{"compound": "HfTeS", "space_group": "No. 39", "method": "r2SCAN+rVV10", "E_f [eV per atom]": -1.36}
{"compound": "VxTi1−xTe2 (x = 0.476)", "space_group": "No. 164", "system": "statistically disordered mixed crystal", "method": "r2SCAN+rVV10", "E_f [eV per atom]": -0.65}
{"compound": "tetragonal trirutile Ta2CrO6", "method": "r2SCAN+U", "E_f [eV per atom]": -2.91}
{"compound": "EuC6", "space_group": "No. 194", "method": "r²SCAN", "E_f [eV per atom]": -0.11}
{"compound": "BP1−xAsx (x = 0.508)", "space_group": "No. 216", "system": "statistically disordered mixed crystal", "method": "r²SCAN", "E_f [eV per atom]": -0.28}
{"compound": "Zr8N5", "space_group": "P-4m2", "method": "r²SCAN", "E_f [eV per atom]": -1.52}
{"compound": "CaTlSCl", "space_group": "No. 160", "method": "r2SCAN+rVV10", "E_f [eV per atom]": -1.83}
{"compound": "Cu1.083Ag1.917AsS4", "space_group": "Pmn21", "system": "random alloy", "method": "r²SCAN", "E_f [eV per atom]": -0.18}
{"compound": "MoV2O8", "space_group": "No. 35", "method": "r2SCAN+rVV10", "E_f [eV per atom]": -2.31}
{"compound": "Ca0.625La0.375VO3", "space_group": "Pnma", "system": "random alloy", "method": "r2SCAN+U", "E_f [eV per atom]": -3.07}
{"compound": "CoFeP", "space_group": "No. 62", "method": "r²SCAN", "E_f [eV per atom]": -0.43}
{"compound": "YGe1−xSix (x = 0.5)", "space_group": "No. 63", "system": "statistically disordered mixed crystal", "method": "r²SCAN", "E_f [eV per atom]": -0.93}
{"compound": "Cd3HgTe4", "space_group": "No. 115", "method": "r2SCAN+rVV10", "E_f [eV per atom]": -0.42}
{"compound": "spinel Cu2GeO4", "space_group": "I41/amd", "method": "r²SCAN", "E_f [eV per atom]": -1.18}
{"compound": "ScxTi1−xN (x = 0.733)", "space_group": "No. 225", "system": "statistically disordered mixed crystal", "method": "r²SCAN", "remark": "Its Ti was calculated without spin, though such an ion may have a moment. In our three tests the state with spin was the lower, so these values may be a wrong state's", "E_f [eV per atom]": -2.11}
{"compound": "HoTbO2Br2", "space_group": "No. 99", "method": "r2SCAN+rVV10", "E_f [eV per atom]": -3.31}
{"compound": "CdInI3", "space_group": "C2/m", "method": "r2SCAN+rVV10", "E_f [eV per atom]": -0.58}
{"compound": "InxAl1−xP (x = 0.492)", "space_group": "No. 216", "system": "statistically disordered mixed crystal", "method": "r2SCAN+rVV10", "E_f [eV per atom]": -0.53}
{"compound": "Sb2Se3", "space_group": "No. 12", "method": "r2SCAN+rVV10", "E_f [eV per atom]": -0.27, "measured": "Sb2Se3 (orthorhombic, Pnma): formation enthalpy -127.6 kJ/mol (298 K)"}
{"compound": "U3Si", "space_group": "I4/mcm", "method": "r²SCAN", "E_f [eV per atom]": -0.25, "measured": "formation enthalpy -22 kcal/mol (298 K)"}
{"compound": "Ac2CdBr8", "space_group": "C2/m", "method": "r2SCAN+rVV10", "E_f [eV per atom]": -1.97}
{"compound": "Ca4Te3", "space_group": "No. 166", "method": "r2SCAN+rVV10", "E_f [eV per atom]": -1.58}
{"compound": "MnCaCl6", "space_group": "No. 5", "method": "r2SCAN+U+rVV10", "E_f [eV per atom]": -1.61}
{"compound": "AuAgO2", "space_group": "No. 12", "method": "r2SCAN+rVV10", "E_f [eV per atom]": -0.19}